PBE gives a neutral Ba vacancy in Ba2ZrTiO6 (Fm-3m) (40-atom cell) (remark: doubtful: the moment doesn't fit the electron count, so bands are partly filled on this k-mesh) a net μ_spin per cell of 0.665 μ_B and a largest on-site spin moment of 0.029 μ_B.
PBE gives a gallium dopant on a silicon site (site 4 of 4) in SiO2 (P1) (1-in-8 replacement) a net μ_spin per cell of 1 μ_B and a largest on-site spin moment of 0.182 μ_B.
PBE+D3(BJ) gives a germanium dopant on a gallium site (next to 1 In and 3 Te) in InGaSeTe (P3m1) (1-in-8 replacement) (remark: doubtful: the moment doesn't fit the electron count, so bands are partly filled on this k-mesh) a net μ_spin per cell of 0.556 μ_B and a largest on-site spin moment of 0.054 μ_B.
PBE gives a neutral aluminum-on-arsenic antisite defect in Al3PAs2 (Imm2) (periodic cell with 30 atoms) (remark: doubtful: the moment doesn't fit the electron count, so bands are partly filled on this k-mesh) a net μ_spin per cell of 1.493 μ_B and a largest on-site spin moment of 0.137 μ_B.